Calculated properties

crystal; space group; case; method; remark; result
Ta5C6; P63/mcm; on the lattice of Ta5N6; LDA; doubtful: the average over energy may be far from the value at the Fermi level itself, and can even change the other way; electronic DOS in a window of about ±0.4 eV centered on the Fermi energy 0.360 states/eV per atom
monoclinic ordered W0.5Mo1.5N; Cm; -1.5% biaxial strain parallel to (001); PBE; -; "electronic DOS in a window of about ±0.4 eV centered on the Fermi energy 0.616 states/eV per atom; energy difference ΔE with respect to the unstrained lattice 9.061 meV atom⁻¹; mean in-plane stress (negative in compression) -7.422 GPa"